Calculated properties

According to r2SCAN+rVV10, a free-standing (101) slab of tetragonal (P42/nmc) ZrO2 with 5 cation layers (top and bottom surfaces each with 4 additional O bonded as peroxide per 45 Å² in-plane cell, indices in the 3.6 × 3.6 × 5.2 Å basis) (remark: not checked against measurements) has a diagonal component of the surface stress tensor along the 7.19 Å cell edge (tension positive) of -2.52 N/m, a surface stress perpendicular to the 7.19 Å cell edge (tensile positive) of -0.13 N/m and a magnitude of the surface shear stress along the 7.19 Å cell edge of 0.11 N/m.